{"compound": "La2Al2Te", "space_group": "R-3m", "method": "HSE06 hybrid DFT", "near-Fermi-level density of states (DOS, window half-width ≈ 0.2 eV) [states/eV per atom]": 0.359, "arithmetic mean of the Voigt and Reuss shear moduli [GPa]": 42.49, "polycrystalline Young's modulus (Hill) [GPa]": 103.5, "C11 [GPa]": 129.1, "C12 [GPa]": 30.10, "C13 [GPa]": 38.53}
{"compound": "SbTe", "space_group": "I4/mmm, no. 139", "method": "PET-OMat-S (machine-learned potential)", "remark": "without LO-TO splitting", "highest optical phonon frequency at Γ [cm^-1]": 127}
{"compound": "TiCuAl2", "space_group": "P4/mmm", "method": "EAM (force field)", "remark": "doubtful: it relaxed to a cell whose proportions differ from the given one's by over 8%", "K0 [GPa]": 78}
{"compound": "YGeS", "space_group": "P4/nmm, no. 129", "method": "r2SCAN meta-GGA", "C33 [GPa]": 155.8, "C44 [GPa]": 38.59, "ν (Hill average)": 0.233, "vL (polycrystal) [km/s]": 5.619, "vt (polycrystal) [km/s]": 3.315, "θD from elastic constants [K]": 396.8}
{"compound": "Te2As2Se", "space_group": "R-3m", "method": "PBEsol+D3", "remark": "without LO-TO splitting", "highest optical phonon frequency at Γ [cm^-1]": 221}
{"compound": "Hg2MgZn3S4Se2", "space_group": "Pm", "method": "DFT (PBEsol)", "heat of formation [eV atom⁻¹]": -0.64}
{"compound": "CdMg₂CaO₄", "space_group": "Cmmm, no. 65", "method": "r2SCAN meta-GGA", "D_calc [g/cm³]": 4.717, "mean nearest-neighbour distance [Å]": 2.263, "a [Å]": 6.385, "b lattice parameter [Å]": 9.075, "cell parameter along the c axis [Å]": 3.221, "Mg–neighbour distance averaged over the 6 closest atoms [Å]": 2.268}
{"compound": "V₂MoB₆", "space_group": "P6/mmm, no. 191", "method": "rev-vdW-DF2", "remark": "doubtful: it includes the strain energy of another functional's geometry", "heat of formation [eV atom⁻¹]": -0.60}
{"compound": "VCrPt4", "space_group": "Pmmm", "method": "r2SCAN meta-GGA", "remark": "doubtful", "total magnetic moment per atom [Bohr magnetons per atom]": 0.23}
{"compound": "P₂Te₂S", "space_group": "R-3m, no. 166", "method": "rVV10", "heat of formation [eV atom⁻¹]": 0.10}
{"compound": "NaKAsH", "space_group": "P3m1, no. 156", "method": "DFT (PBEsol)", "directionally averaged hole effective mass (harmonic mean) [mₑ]": 0.864, "arithmetic mean of the Voigt and Reuss shear moduli [GPa]": 8.90, "polycrystalline Young's modulus (Hill) [GPa]": 22.87, "C11 [GPa]": 43.68, "C12 [GPa]": 17.01}
{"compound": "magnesium boron nitride", "space_group": "P4/mmm, no. 123", "system": "(001)-plane biaxial strain: +1.5%", "method": "r2SCAN meta-GGA", "strain energy Es [meV per atom]": 4.130, "direction-averaged in-plane stress σip (positive for tension) [GPa]": 4.008}
{"compound": "InTa₃", "space_group": "P4/mmm, no. 123", "system": "uniaxial strain ε = +2.4% along [001]", "method": "DFT-LDA", "V/N [Å^3/atom]": 18.1}
{"compound": "InGa4AsSb4", "space_group": "R3m", "method": "HSE06 hybrid DFT", "near-Fermi-level density of states (DOS, window half-width ≈ 0.2 eV) [states/eV per atom]": 0.023}
{"compound": "Cu2TlAlS4", "space_group": "I-42m", "method": "HSE06 hybrid DFT", "calculated Eg [eV]": 0.96}
{"compound": "WTa₂N₃", "space_group": "P-62c, no. 190", "system": "in the unit cell of Ta₂NbN₃", "method": "r2SCAN meta-GGA", "remark": "without LO-TO splitting", "highest optical phonon frequency at Γ [cm^-1]": 671}
{"compound": "SnAg₂MgTe₄", "space_group": "P-42m, no. 111", "method": "r2SCAN meta-GGA", "remark": "without LO-TO splitting", "highest optical phonon frequency at Γ [cm^-1]": 258}
{"compound": "CuGeF6", "space_group": "P-1", "method": "LDA+U", "total magnetic moment per atom [Bohr magnetons per atom]": 0.12}
{"compound": "C₂CdN₂S₂", "space_group": "P2₁/c, no. 14", "method": "HSE06+D3(BJ)", "V/N [Å^3/atom]": 18.0}
{"compound": "ZnCuLa₂", "space_group": "R3m, no. 160", "method": "r²SCAN+D3(BJ)", "θD from elastic constants [K]": 210.1}
{"compound": "Ta2MoCu6Al3", "space_group": "Cmmm", "method": "r2SCAN meta-GGA", "calculated Eg [eV]": 0.00}
{"compound": "Zn₂Hf", "space_group": "P-3m1, no. 164", "method": "HSE06 hybrid DFT", "calculated Eg [eV]": 0.00, "experiment": "Zn2Hf (cubic Laves, MgCu2 type, Fd-3m): band gap = 0 eV (a metal, no gap)"}
{"compound": "YCdRbBr₆", "space_group": "P312, no. 149", "method": "LAK", "remark": "doubtful: it includes the strain energy of another functional's geometry", "heat of formation [eV atom⁻¹]": -1.94}
{"compound": "ordered Hf₀.₇₅Zr₀.₂₅C", "space_group": "P4/mmm, no. 123", "method": "HSE06 hybrid DFT", "heat of formation [eV atom⁻¹]": -1.05}
{"compound": "ordered CuGaSe₁.₅S₀.₅", "space_group": "C2, no. 5", "system": "external pressure of 4 GPa", "method": "DFT-LDA", "remark": "without LO-TO splitting", "highest optical phonon frequency at Γ [cm^-1]": 361}
{"compound": "GaIn₂P₂Sb", "space_group": "Cm, no. 8", "method": "HSE06 hybrid DFT", "remark": "doubtful", "directionally averaged hole effective mass (harmonic mean) [mₑ]": 0.128}
{"compound": "Hf₂CN₄", "space_group": "P-3m1, no. 164", "system": "uniaxial strain ε = -1% along [0001]", "method": "DD-PBE0", "calculated min. direct gap [eV]": 3.779}
{"compound": "Cu₂SrTe₂", "space_group": "I4/mmm, no. 139", "system": "uniaxial strain ε = +1.2% along [100]", "method": "rev-vdW-DF2", "lowest ω_opt(Γ) (< 0 if imaginary) [cm^-1]": -64.14}
{"compound": "TaLuS₄", "space_group": "C2/c, no. 15", "system": "uniaxial strain ε = +1% along [001]", "method": "HSE06 hybrid DFT", "calculated Eg [eV]": 1.21}
{"compound": "Pd₃CuSc₄", "space_group": "P4/mmm, no. 123", "method": "DFT (PBEsol)", "lowest ω_opt(Γ) (< 0 if imaginary) [cm^-1]": 65.41, "ab-plane electron-phonon resistivity at room temperature [uOhm cm]": 13.38, "phonon-limited resistivity along the c axis at room temperature [uOhm cm]": 31.66, "λe-ph": 0.345, "electron mean free path λ (300 K) [nm]": 6.901}
{"compound": "aluminum antimonide", "system": "(110)-plane biaxial strain: +0.8%", "method": "r2SCAN meta-GGA", "lowest ω_opt(Γ) (< 0 if imaginary) [cm^-1]": 309.8, "Tr(κL)/3 at room temperature [W/(m·K)]": 64.05, "isotopically pure lattice thermal conductivity κ_pure at room temperature, averaged over x, y and z [W/(m·K)]": 68.47, "experiment": "unstrained AlSb (F-43m): thermal conductivity = 0.6 W/(cm K) (298 K, lattice part)"}
{"compound": "CuPtMo", "space_group": "P-6m2, no. 187", "method": "BLYP", "calculated Eg [eV]": 0.00}